crystal & space group & case & functional & remark & result & expt. \\
\hline
cubic AsIrTe & P213 & (001)-oriented surface, t_film = 12.3 Å & r2SCAN+rVV10 & - & surface formation energy 1.41 J/m2 & - \\
rhombohedral lithium tin arsenide LiSnAs & R-3m & neutral Sn-on-Li antisite defect, 24-atom supercell, elemental reference states & PBEsol+D3 & doubtful: it includes the strain energy of another functional's geometry & ΔEf 1.97 eV & - \\
trigonal intermetallic NbMn8Ru3 & P3m1 & neutral Nb-on-Mn antisite defect (site 1 of 4), 36-atom supercell, elemental reference states & r²SCAN & - & ΔEf 0.86 eV & - \\
Ti3Al & I4/mmm & (100) surface, 3.9 Å film & HSE12s & - & calculated VBM–CBM gap 0.00 eV & bulk Ti3Al (P63/mmc): band gap 0 eV (metallic, no gap) \\
Pb6Se5 & C2/m & - & r²SCAN & - & unit-cell edge length a 7.424 Å; cell parameter along the b axis 12.85 Å; lattice constant c 7.474 Å & - \\
tetragonal intermetallic BaIr2Sn2 & I4/mmm & (100)-oriented surface, t_film = 4.4 Å & r²SCAN & - & N(E) within ~0.2 eV of EF 0.725 states/eV per atom & - \\
tetragonal Ge2NSc2Y2 & I4/mmm & neutral C interstitial, 35-atom supercell, elemental reference states & PBEsol & - & ΔEf 1.14 eV & - \\
orthorhombic AsCs2Li4Sb & Pmm2 & Zn-on-Li substitution (next to 1 As, 3 Li and 2 Sb), 1 out of 16 & r²SCAN & - & total magnetization of the cell 1 μB; maximum atom-resolved spin moment 0.151 μB & - \\
monoclinic zirconium tungsten molybdenum carbide Zr2WMoC4 & P2/m & neutral Mo vacancy, simulation box of 32 atoms & HSE06 & - & N(E) within ~0.4 eV of EF 0.241 states/eV per atom & - \\
trigonal As2HfP2Ti3 & P3m1 & (11-20)-oriented surface, t_film = 3.6 Å & optB88-vdW & - & workfunction 4.99 eV & - \\
tetragonal intermetallic MgVCo2 & P4/mmm & neutral Co-on-vanadium antisite defect, 32-atom supercell, elemental reference states & r2SCAN+rVV10 & doubtful: it includes the strain energy of another functional's geometry & ΔEf 0.77 eV & - \\
tetragonal intermetallic Y4Ir3Au & P4/mmm & - & PBEsol & - & N(E) within ~0.4 eV of EF 0.477 states/eV per atom & - \\